Computed values

Task: estimate the DD-PBE0 on HSE06 geometries result for a pair made of Al at a substitutional site and the Cr interstitial (Al_Si–Cr_i) in diamond cubic silicon (Fd-3m, #227) (charge 0, spin 5/2, about C3v symmetry, nucleus: Si with 4 Si at 2.36 Å, 4.53 Å from the atom with the most spin, mean of 3 alike) (remark: the isotropic part lacks core polarization).
Answer: isotropic HFCC of ²⁹Si -3.34 MHz and ²⁹Si anisotropic hyperfine parameter b (with A∥ = a + 2b) -0.18 MHz

Task: estimate the DFT-HSE06 result for N on C's site next to a vacancy of C in 4H-SiC (P63mc) (4H polytype, charge 0, spin 1/2, on the hexagonal site of C and the quasi-cubic site of C, about Cs symmetry, nucleus: Si with 4 C at 1.88 to 1.91 Å, 3.11 Å from the atom with the most spin, mean of 2 alike) (remark: the isotropic part lacks core polarization).
Answer: isotropic HFCC of ²⁹Si -10.1 MHz and ²⁹Si anisotropic hyperfine parameter b (with A∥ = a + 2b) -0.93 MHz

Q: What does DD-PBE0 on HSE06 geometries give for O on N's site next to P on Si's site in β-Si3N4 (P63/m) (charge +1, spin 1/2, on the N site with 3 Si at a mean 1.73 Å, about Cs symmetry, nucleus: Si with 4 N at 1.72 to 1.78 Å, 3.07 Å from the atom with the most spin, mean of 2 alike) (remark: this charge is never the stable one; the isotropic part lacks core polarization)?
A: The isotropic HFCC of ²⁹Si is -6.06 MHz and the ²⁹Si anisotropic hyperfine parameter b (with A∥ = a + 2b) is -1.11 MHz.

Q: What does PBEsol on HSE06 geometries give for a pair made of a substitutional Al impurity at the Si site and a substitutional C impurity at the Si site (Al_Si–C_Si) in quartz (silica) (P3221, #154) (charge +1, spin 1, about C1 symmetry, nucleus: Si with 4 O at 1.59 to 1.68 Å, 4.41 Å from the atom with the most spin) (remark: the isotropic part lacks core polarization)?
A: The isotropic HFCC of ²⁹Si is 9.31 MHz and the ²⁹Si anisotropic hyperfine parameter b (with A∥ = a + 2b) is 0.17 MHz.